C22H20CuN4O6(110) surface (space group No. 2), H (out of C2H) termination above 2 H (out of C2H3), C (out of CH2), H (out of OH2), OH (out of OH2), C, C, H, O, 2 H (out of CH2), C2H (out of C2H3), C2H, 2 C (out of C2H) and CN
functional: r2SCAN+rVV10
outer atoms move out from slab middle (H): -0.37 Å

ZrNb3O6 (space group R-3), (11-20) surface, ending in O over O, NbO and NbO
functional: r2SCAN
outer atoms move out from slab middle (O): -0.12 Å

Rh2MoO6(100) surface (space group No. 136), 3 O termination above Rh2Mo
functional: r2SCAN
outer atoms move out from slab middle (O): 0.06 Å

Li3AuS2(010) surface (space group No. 72), Li termination above S
functional: r2SCAN
outer atoms move out from slab middle (Li): -0.40 Å

LaY3Se6(001) surface (space group No. 11), half a layer of Y termination above Se
functional: r2SCAN+rVV10
outer atoms move out from slab middle (Y): -0.47 Å

NASICON-type BaZr4(PO4)6(01-12) surface, P termination above O
functional: r2SCAN
outer atoms move out from slab middle (P): -1.53 Å

Bi2GeS4(0001) surface (space group No. 166), S termination above Bi
functional: r2SCAN+rVV10
outer atoms move out from slab middle (S): 0.00 Å

FeB-type EuCu(100) surface, Eu termination above Cu
functional: r2SCAN
outer atoms move out from slab middle (Eu): -0.12 Å

Co2Ga3(01-11) surface (space group No. 164), Ga termination above Co
functional: r2SCAN
outer atoms move out from slab middle (Ga): -0.25 Å

Ba2CrNbO6(10-10) surface (space group No. 194), 2 O termination above half a layer of Ba2Cr4O2 and 4 O
functional: r2SCAN+U
outer atoms move out from slab middle (O): -0.13 Å

Ni4Nb2O9(101) surface (space group No. 60), O (out of 5 O) termination above O, Ni, 4 O (out of 5 O), Nb, Ni, Ni2Nb, 6 O, Ni2Nb, Ni, Nb and 5 O
functional: r2SCAN+U
outer atoms move out from slab middle (O): 0.07 Å

ErTiGe(001) surface (space group No. 129), Er termination above Ge
functional: r2SCAN
outer atoms move out from slab middle (Er): -0.09 Å

TeSe2(0001) surface (space group No. 166), Se termination above Te
functional: r2SCAN+rVV10
outer atoms move out from slab middle (Se): -0.01 Å

Y2Rh2In (space group Immm), (011) surface, ending in half a plane of In over Rh
functional: r2SCAN
outer atoms move out from slab middle (In): 0.02 Å

RhPtIn4(001) surface (space group No. 123), half a layer of Pt termination above 2 In
functional: r2SCAN
outer atoms move out from slab middle (Pt): -0.31 Å

Gd3MnI3 (space group P21/m), (10-1) surface, ending in I over I and Gd
functional: r2SCAN+rVV10
outer atoms move out from slab middle (I): -0.27 Å